DFT results

Q: What does r²SCAN give for calcium niobium oxynitride (CaNbO₂N) in Pmc2₁?
A: The formation energy from the elements is -2.54 eV/atom.

Q: What does r2SCAN+rVV10 give for Li₂₄(PO₃)(PO₄)₇ in Cm?
A: The formation energy from the elements is -2.57 eV/atom.

Task: estimate the PBEsol result for Sc3Sb in Pm-3m.
Answer: formation energy from the elements -0.53 eV/atom

Q: What does r²SCAN give for NaHf₂PS₂ in P3̄m1?
A: The formation energy from the elements is -1.63 eV/atom.

Task: estimate the r²SCAN result for the thorium platinum germanide ThPt₂Ge₂ in P4/nmm.
Answer: formation energy from the elements -0.99 eV/atom

Task: estimate the r²SCAN result for Sc4SnCN2 in P3m1.
Answer: formation energy from the elements -1.40 eV/atom

Task: estimate the r2SCAN+rVV10 result for Pb₃O₂(SeO₄) in P2₁/m.
Answer: formation energy from the elements -1.18 eV/atom

Q: What does r²SCAN give for the rhodium indium sulfide Rh₃In₂S₂ in R3̄m?
A: The formation energy from the elements is -0.62 eV/atom.